Computed values

Y₂TiPt₃Ge₄ [P4̄m2] by r2SCAN => mean Bader basin volume (Y) 15.7 Å³, mean Bader basin volume (Ti) 11.2 Å³, mean Bader basin volume (Pt) 24.4 Å³, mean Bader basin volume (Ge) 17.5 Å³
LiAgSc2Se4 [P2/m] by HSE06 => calculated band gap 1.86 eV
SrMgAgGa₂ [Imm2] by r2SCAN => permittivity at 633 nm (ε1) 5.5, permittivity at 633 nm (ε2) 18
Mo₄Fe₂Si₅ [Ibam] by r2SCAN => states at the Fermi level 0.67 per eV per atom
C₈H₆F₃NO [P1̄] by r2SCAN+rVV10 => mean Bader basin volume (C) 9.0 Å³, mean Bader basin volume (H) 4.8 Å³, mean Bader basin volume (O) 16.9 Å³, mean Bader basin volume (N) 15.9 Å³, mean Bader basin volume (F) 15.3 Å³
Ba₄NiAu [C2/c] by r2SCAN => formation energy -0.21 eV/atom
Pd2Pt5In [Pbam] by r2SCAN => formation energy -0.24 eV/atom
SrPd₂SnSi [P4/nmm] by r2SCAN => elastic constant (C11) 143 GPa, elastic constant (C12) 46.2 GPa, elastic constant (C13) 84.3 GPa, elastic constant (C33) 128 GPa, elastic constant (C44) 40.7 GPa, elastic constant (C66) 32.8 GPa
HfMo₂Al₂ [P4/mbm] by r2SCAN => reflectance (450 nm) 51 %, reflectance (550 nm) 48 %, reflectance (633 nm) 46 %, reflectance (650 nm) 47 %
In3TiBr6 [P21/c] by r2SCAN+U+rVV10 => mean Bader basin volume (In) 29.9 Å³, mean Bader basin volume (Ti) 10.5 Å³, mean Bader basin volume (Br) 35.6 Å³
Ba₄RuRe₂O₁₂ [R3̄m] by r2SCAN shifted to the HSE06 gap => refractive index at long wavelengths 3.20, electronic permittivity 10.3, refractive index at 589 nm 2.51, birefringence at long wavelengths 0.089, birefringence at 589 nm 1.264, onset of direct absorption at 1 per μm 1.13 eV
YZrAs [I4/mmm] by r2SCAN => reflectance (450 nm) 44 %, reflectance (550 nm) 46 %, reflectance (633 nm) 46 %, reflectance (650 nm) 47 %
Ba2RhPt3Bi4 [P-4m2] by r2SCAN+rVV10 => reflectance (450 nm) 39 %, reflectance (550 nm) 44 %, reflectance (633 nm) 47 %, reflectance (650 nm) 47 %
Ni(H₂PO₂)₂·6H₂O [C2/c] by r2SCAN+rVV10 => field gradient Vzz (Ni) -0.77 ×10²¹ V/m², field gradient's asymmetry (Ni) 0.54, quadrupole coupling size (Ni) 3.02 MHz, highest NQR line (Ni) 1.58 MHz, field gradient Vzz (P) -2.02 ×10²¹ V/m², field gradient's asymmetry (P) 0.62
RbAg₃TeSe [C2/m] by r2SCAN+rVV10 => mean Bader charge (Rb) 0.79 e, mean Bader charge (Ag) 0.17 e, mean Bader charge (Te) -0.54 e, mean Bader charge (Se) -0.76 e
UCl₂F₂ [C2/m] by r2SCAN+rVV10 => electron mass within layers 19 m_e, electron density of states mass 17 m_e, effective density of conduction states at 300 K 1.8e+21 per cm³, distance to the next conduction band of its spin 0.01 eV, distance to the conduction bottom of the other spin 0.61 eV, hole mass 21 m_e
La₂Ni₃IrP₄ [P4̄m2] by r2SCAN => states at the Fermi level 0.29 per eV per atom
W₃Mo₄Cr [P4/mmm] by r2SCAN => bulk modulus 263 GPa
Pt₅Cu₂Sn [Pbam] by r2SCAN => states at the Fermi level 0.62 per eV per atom
LaMgAu4Ga2 [R-3m] by r2SCAN => unscreened plasma energy of free electrons 5.32 eV, least unscreened plasma energy over polarisations 3.56 eV, lowest plasmon 12.01 eV, plasmonic quality −ε1/ε2 at 633 nm 0.63, sunlight absorbed by an opaque piece 30 %, daylight through a 10 nm film 27 %
Ca₇In₃N₂ [Cmmm] by r2SCAN => volume 24.6 Å³/atom
NdRhSi₃ [I4mm] by r2SCAN => states at the Fermi level 0.33 per eV per atom
Pd₄Au₃ [Immm] by r2SCAN => interband ε2 (3 eV) 11, interband ε2 (5 eV) 5.0
C₈H₄K₂O₄ [P2₁/c] by r2SCAN+rVV10 shifted to the HSE06 gap => onset of direct absorption at 1 per μm 4.60 eV, calculated onset above band gap 0.07 eV, onset of direct absorption at 10 per μm 4.70 eV, direct absorption at 589 nm 0.00 per μm, efficiency of an ideal solar cell 0.5 μm thick by direct absorption 0.0 %
Ca2YTaO6 [P21/c] by r2SCAN => elastic constant (C46) 6.8 GPa
La₄SnAs₂Se [P2/m], 119Sn Mössbauer spectrum by r2SCAN+rVV10 => isomer shift against CaSnO3 or SnO2 (Sn) 2.08 mm/s, quadrupole splitting (Sn) -0.55 mm/s, field gradient Vzz (Sn) 6.62 ×10²¹ V/m², field gradient's asymmetry (Sn) 0.19
beta-Dy₂B₄O₉ by r2SCAN shifted to the HSE06 gap => refractive index at long wavelengths 1.80, electronic permittivity 3.23, refractive index at 589 nm 1.81, birefringence at long wavelengths 0.033, birefringence at 589 nm 0.033, Abbe number 76
Y3Zn8Ga3 [Immm] by r2SCAN => volume 17.8 Å³/atom
MnP₂O₇ [P2₁] by r2SCAN+U => electron mass (along b) 2.5 m_e, electron mass (at 2° from a) 4.2 m_e
Sc₂AgIn₅ [Pbam] by r2SCAN => volume 21.6 Å³/atom
RbClO4 [Pnma] by r2SCAN shifted to the HSE06 gap => onset of direct absorption at 1 per μm 8.87 eV, calculated onset above band gap 1.01 eV, onset of direct absorption at 10 per μm 9.21 eV, direct absorption at 589 nm 0.00 per μm, efficiency of an ideal solar cell 0.5 μm thick by direct absorption 0.0 %
C₁₃H₁₈N₂O₃Sn [P1̄] by r2SCAN+rVV10 => electrons per atom (filled shells, N 2p) 3.3, band centre from the valence band top (filled shells, N 2p) -4.59 eV, electrons per atom (filled shells, H 1s) 0.7, band centre from the valence band top (filled shells, H 1s) -5.79 eV, electrons per atom (filled shells, Sn 5s) 1.1, band centre from the valence band top (filled shells, Sn 5s) -6.82 eV